First-principles data

Compound & Space group & Case & Method & Remark & Result \\
\hline
monoclinic Ga2O3 & - & Fe_Ga-Al_Ga, charge +1, spin 2, on the Ga site with 6 O at a mean 2.00 Å and the Ga site with 6 O at a mean 2.00 Å, about C1 symmetry, nucleus: O with 1 Fe at 1.86 Å, 1 Ga at 1.90 Å and 1 Al at 1.99 Å, 1.86 Å from the atom with the most spin & r²SCAN on HSE06 geometries & the ground state is unsure; in a test radical the isotropic part was over 25% off the all-electron value & ¹⁷O isotropic hyperfine coupling constant -9.95 MHz; A_dip(¹⁷O) (A∥ = A_iso + 2A_dip) 2.67 MHz \\
alpha-Al2O3 & R-3c & Hg on Al's site, charge +2, spin 1/2, about C1 symmetry, nucleus: O with 3 Al at 1.93 to 2.11 Å and 1 Hg at 2.05 Å, 2.68 Å from the atom with the most spin & HSE06 hybrid DFT & - & ¹⁷O isotropic hyperfine coupling constant -8.60 MHz; A_dip(¹⁷O) (A∥ = A_iso + 2A_dip) -11.0 MHz; ¹⁷O quadrupole coupling constant -9.58 MHz; ηQ 0.37; Voronoi spin population of the atom 0.059 electrons; atomic s spin population ρs (PAW sphere) 0.002 electrons \\
anatase TiO2 & I41/amd & N on O's site next to Y on Ti's site, charge -1, spin 1/2, about C2v symmetry, nucleus: O with 3 Ti at 1.92 to 1.98 Å, 2.93 Å from the atom with the most spin, mean of 2 alike & HSE06 hybrid DFT & this charge is never the stable one & ¹⁷O isotropic hyperfine coupling constant 0.30 MHz; A_dip(¹⁷O) (A∥ = A_iso + 2A_dip) -0.37 MHz; ¹⁷O quadrupole coupling constant -1.76 MHz; ηQ 0.76; Voronoi spin population of the atom -0.002 electrons; p-projected spin magnetization within the atom's PAW sphere -0.001 electrons \\
ferroelectric orthorhombic HfO2 & - & Ti_Hf-F_O, charge -1, spin 1, on the O site with 3 Hf at a mean 2.10 Å, about C1 symmetry, nucleus: O with 3 Hf at 2.10 to 2.16 Å and 1 Ti at 2.16 Å, 2.16 Å from the atom with the most spin & HSE06 hybrid DFT & the electron may be partly the host's own & ¹⁷O isotropic hyperfine coupling constant 2.37 MHz; A_dip(¹⁷O) (A∥ = A_iso + 2A_dip) 0.55 MHz; ¹⁷O quadrupole coupling constant -1.43 MHz; ηQ 0.54; Voronoi spin population of the atom 0.033 electrons; atomic s spin population ρs (PAW sphere) -0.001 electrons \\
magnesium oxide (MgO) & - & Ti_Mg-Al_Mg, charge +1, spin 1, about C2v symmetry, nucleus: O with 5 Mg at 2.08 to 2.12 Å and 1 Ti at 2.14 Å, 2.14 Å from the atom with the most spin, mean of 2 alike & DD-PBE0 on HSE06 geometries & - & ¹⁷O isotropic hyperfine coupling constant 0.12 MHz; A_dip(¹⁷O) (A∥ = A_iso + 2A_dip) -1.78 MHz; Voronoi spin population of the atom 0.033 electrons \\
sinoite (Si2N2O) & - & P_Si-B_Si, charge +1, spin 1/2, about C1 symmetry, nucleus: O with 1 B at 1.43 Å and 1 Si at 1.62 Å, 2.47 Å from the atom with the most spin & r²SCAN on HSE06 geometries & not fully relaxed; in a test radical the isotropic part was over 25% off the all-electron value & ¹⁷O isotropic hyperfine coupling constant -9.92 MHz; A_dip(¹⁷O) (A∥ = A_iso + 2A_dip) -10.9 MHz \\
monoclinic ZrO2 & P21/c & Cl on O's site next to Si on Zr's site, charge 0, spin 1/2, on the O site with 3 Zr at a mean 2.09 Å, about C1 symmetry, nucleus: O with 4 Zr at 2.14 to 2.30 Å, 3.83 Å from the atom with the most spin & DD-PBE0 on HSE06 geometries & this charge is never the stable one & ¹⁷O isotropic hyperfine coupling constant -0.77 MHz; A_dip(¹⁷O) (A∥ = A_iso + 2A_dip) -3.12 MHz; ¹⁷O quadrupole coupling constant -0.63 MHz; Voronoi spin population of the atom 0.031 electrons \\
alpha-quartz GeO2 & P3121 & Al on Ge's site next to Si on Ge's site, charge 0, spin 1/2, about C1 symmetry, nucleus: O with 1 Ge at 1.82 Å and 1 Al at 1.87 Å, with the most spin & HSE06 hybrid DFT & HSE06, which gave the structure, may spread the hole too far & ¹⁷O isotropic hyperfine coupling constant -47.1 MHz; A_dip(¹⁷O) (A∥ = A_iso + 2A_dip) -122 MHz; ¹⁷O quadrupole coupling constant -12.3 MHz; ηQ 0.80; Voronoi spin population of the atom 0.814 electrons; atomic s spin population ρs (PAW sphere) 0.012 electrons \\
ordered Hf0.5Zr0.5O2 & Pc & W_Hf-Al_Hf, polar orthorhombic phase, Hf and Zr in alternate (001) planes, charge 0, spin 1/2, about C1 symmetry, nucleus: O with 1 W at 2.04 Å, 2 Zr at 2.15 to 2.34 Å and 1 Hf at 2.31 Å, 2.04 Å from the atom with the most spin & PBEsol on HSE06 geometries & - & ¹⁷O isotropic hyperfine coupling constant 1.31 MHz; A_dip(¹⁷O) (A∥ = A_iso + 2A_dip) -4.77 MHz; ¹⁷O quadrupole coupling constant -1.90 MHz; Voronoi spin population of the atom 0.044 electrons \\
α-quartz SiO2 & P3221 & Ga_Si-Al_Si, charge -1, spin 1/2, about C1 symmetry, nucleus: O with 1 Si at 1.58 Å and 1 Al at 1.70 Å, 2.71 Å from the atom with the most spin & r²SCAN on HSE06 geometries & in a test radical the isotropic part was over 25% off the all-electron value & ¹⁷O isotropic hyperfine coupling constant -3.18 MHz; A_dip(¹⁷O) (A∥ = A_iso + 2A_dip) -6.80 MHz \\
bixbyite Y2O3 & - & F_O-Ca_Y, charge -1, spin 1/2, on the Y site with 6 O at a mean 2.28 Å, about C1 symmetry, nucleus: O with 4 Y at 2.21 to 2.30 Å, 4.55 Å from the atom with the most spin & PBEsol on HSE06 geometries & - & ¹⁷O isotropic hyperfine coupling constant -13.8 MHz; A_dip(¹⁷O) (A∥ = A_iso + 2A_dip) -2.91 MHz; Voronoi spin population of the atom 0.060 electrons \\
HfSiO4 & I41/amd & Y on Hf's site next to Y on Hf's site, charge 0, spin 1, about C2h symmetry, nucleus: O with 1 Si at 1.62 Å, 1 Hf at 2.10 Å and 1 Y at 2.33 Å, 2.88 Å from the atom with the most spin, mean of 4 alike & HSE06 hybrid DFT & - & ¹⁷O isotropic hyperfine coupling constant -1.08 MHz; A_dip(¹⁷O) (A∥ = A_iso + 2A_dip) -1.68 MHz; ¹⁷O quadrupole coupling constant -3.33 MHz; ηQ 0.08; Voronoi spin population of the atom 0.017 electrons; p-projected spin magnetization within the atom's PAW sphere 0.016 electrons \\